Calculated properties

We ran r2SCAN+rVV10 on the band of the antisymmetric Si-O stretch of O bonded to two Si (one mode per cell) at the reacting site after the step O-H* + SiMe3(NEt2) → O-SiMe2(NEt2)* + CH4 on a-SiO2 surface at a coverage of 4.1 OH/nm² (in-plane cell area of 1.5 nm²) (remark: one small patch, and a learned potential made the glass; the product may have lower forms) and found that its mean length of the stretching bonds is 1.615 Å and its Cartesian force constant between the bond's two atoms (along the bond) is 26.5 eV/Å².